Compound & Symmetry & Case & Functional & Remark & Result \\
\hline
hexagonal NbTe & P6$_3$/mmc, no. 194 & - & DFT-LDA & - & near-Fermi-level density of states (DOS, window half-width ≈ 0.4 eV) 0.723 states/eV per atom \\
orthorhombic Zn$_4$N$_2$Se & Cmcm, no. 63 & - & r2SCAN meta-GGA & - & near-Fermi-level density of states (DOS, window half-width ≈ 0.4 eV) 0.045 states/eV per atom \\
Ir8Li3MgGe4 & I4/mmm & - & HSE06 hybrid DFT & - & near-Fermi-level density of states (DOS, window half-width ≈ 0.4 eV) 0.168 states/eV per atom \\
trigonal VSn$_4$Te$_{10}$ & P$\bar{3}$m1, no. 164 & -2% uniaxial strain along [11-20] & r²SCAN+D3(BJ) & doubtful: it relaxed to a cell whose proportions differ from the given one's by over 8% & near-Fermi-level density of states (DOS, window half-width ≈ 0.4 eV) 0.461 states/eV per atom; degree of spin polarisation around E$_F$ 20.06 %; largest atomic spin magnetic moment 1.977 Bohr magnetons; energy relative to the unstrained structure -0.928 meV per atom; uniaxial stress σ (positive in tension) -0.710 GPa \\
Ti6Co5Ir & Immm & -2% uniaxial strain along [010] & HSE06 hybrid DFT & - & near-Fermi-level density of states (DOS, window half-width ≈ 0.4 eV) 0.385 states/eV per atom; degree of spin polarisation around E$_F$ 57.24 %; largest atomic spin magnetic moment 1.798 Bohr magnetons; energy relative to the unstrained structure 4.058 meV per atom; uniaxial stress σ (positive in tension) -4.791 GPa \\
orthorhombic Y$_2$ScZn$_6$Al$_6$ & Fmmm, no. 69 & +2.4% uniaxial strain along [001], other dimensions held & HISS & - & near-Fermi-level density of states (DOS, window half-width ≈ 0.4 eV) 0.218 states/eV per atom; energy relative to the unstrained structure 5.433 meV per atom; uniaxial stress σ (positive in tension) 3.795 GPa \\
orthorhombic TaMoN$_2$ & Pmm2, no. 25 & Pmm2 order with 17% unlike pairs & rev-vdW-DF2 & - & near-Fermi-level density of states (DOS, window half-width ≈ 0.4 eV) 0.354 states/eV per atom \\
monoclinic LaLu$_5$N$_6$ & C2/m, no. 12 & - & DFT (PBEsol) & - & near-Fermi-level density of states (DOS, window half-width ≈ 0.4 eV) 0.080 states/eV per atom \\
orthorhombic NbIrSi & Pnma, no. 62 & - & DFT (PBEsol) & - & near-Fermi-level density of states (DOS, window half-width ≈ 0.4 eV) 0.392 states/eV per atom; VRH shear modulus G 131.7 GPa; modulus of elasticity (Hill average) 338.7 GPa; ν$_H$ 0.286; polycrystalline longitudinal sound velocity 6.087 km/s; transverse acoustic velocity v$_T$ in polycrystalline form 3.333 km/s \\
tetragonal Fe$_4$PdPtB$_4$ & P4/m, no. 83 & spins ferromagnetic & PBEsol+SOC & - & near-Fermi-level density of states (DOS, window half-width ≈ 0.4 eV) 0.738 states/eV per atom; largest atomic spin magnetic moment 1.826 Bohr magnetons; maximum on-site orbital magnetic moment (absolute value) 0.033 Bohr magnetons \\
trigonal ZrSn$_3$S$_7$Te & P3m1, no. 156 & - & HSE06 hybrid DFT & - & near-Fermi-level density of states (DOS, window half-width ≈ 0.4 eV) 0.114 states/eV per atom \\
TiNb3SSe7 & P3m1 & - & N12 & - & near-Fermi-level density of states (DOS, window half-width ≈ 0.4 eV) 0.518 states/eV per atom \\